1. CsNa₂P [No. 225]: GW (G0W0 from HSE06) computed Eg 2.1 eV
2. calcium fluorosilicate (CaSiF₆) [No. 148], +1% [0001] uniaxial strain: HSE06 hybrid DFT computed Eg 9.8 eV
3. Lu6WO12 [R-3]: rSCAN (remark: doubtful: it includes the strain energy of another functional's geometry) formation energy per atom -3.6 eV atom⁻¹
4. KAlTe₂ [No. 84], (001) biaxial strain, ε∥ = +3%, ε⊥ = 0: SOGGA reciprocal of the direction-averaged inverse hole effective mass 0.900 m0, energy relative to the unstrained structure 2.897 meV per atom, average in-plane normal stress (+ tensile, − compressive) 0.319 GPa
5. Pb₂Ti₂O₅ [No. 123]: LAK electronic density of states near the Fermi level (within about 0.2 eV) 0.268 states/eV per atom
6. C10H8N6 [P21/c], +3.38% shear strain between [100] and [010]: rVV10 CBM effective mass 3.23 m0
7. RhNiSi₃Ge [No. 11]: PET-OMat-S (machine-learned potential) arithmetic mean of the Voigt and Reuss shear moduli 22.87 GPa, aggregate Young's modulus Y (VRH) 65.04 GPa, Γ-point frequency of the computational cell's topmost phonon branch 357.5 1/cm, relative energy E_rel (reference: Pm ordering) -1.320 meV per atom, Poisson's ratio (Voigt–Reuss–Hill average) 0.422, longitudinal acoustic velocity (polycrystalline average) 5.349 km s⁻¹
8. Ru₃Mo₄ [No. 139]: optPBE-vdW computed Eg 0.0 eV
9. Ti2CuAl [P21/m], +2.4% uniaxial strain along [100]: DFT (PBEsol) volume 15 A^3/atom
10. WMo3Se8 [P-6m2]: r2SCAN+D3(BJ) volume 20 A^3/atom
11. LaLuAsBi [No. 160], (0001) in-plane biaxial strain of +3%: r2SCAN meta-GGA volume 30 A^3/atom
12. Hf₂ZrSe₄Te₂ [No. 8], under 6 GPa: DFT-LDA electronic density of states near the Fermi level (within about 0.2 eV) 0.238 states/eV per atom